First-principles data

compound & space group & case & theory & remark & computed bandgap narrowing [eV] & valence band maximum relative to that of the perfect crystal [eV] & CBM shift relative to the perfect crystal [eV] \\
\hline
zinc sulfide & No. 216 & shifted (110) antiphase boundary, sheared in-plane away from the ideal structure, repeat length 31 Å & HSE06 on r2SCAN geometries & not checked against measurements; a shift away from the gap comes only from the repetition & 0.084 & 0.109 & 0.024 \\
gallium nitride & No. 186 & (101̄0) Holt-type IDB, sheared in-plane away from the ideal structure, repeat length 30 Å & TASK on r2SCAN geometries & not checked against measurements & 1.286 & 1.164 & -0.122 \\
BeO & P63mc & inversion domain boundary of the type IDB* on (10-10), under 2% tensile biaxial strain in the plane, repeated every 30 Å & HSE06 on r2SCAN geometries & not checked against measurements; a shift away from the gap comes only from the repetition & -0.003 & -0.004 & -0.001 \\
germanium & No. 194 & (112̄0) prismatic stacking fault, periodic array of 1/2[11̄01] faults at 30 Å intervals & r2SCAN meta-GGA & not checked against measurements & 0.032 & 0.024 & -0.008 \\